First-principles data

With r2SCAN+rVV10, we obtain for Pb2CdO2BrCl [P-1] an electron effective mass of 0.46 m0.
With DD-RSH-CAM, we obtain for Ag4Te11SI4 [P1] (far pair) a calculated largest gap near EF of 1.813 eV and a calculated HOMO-LUMO energy gap ΔEHL of 1.813 eV.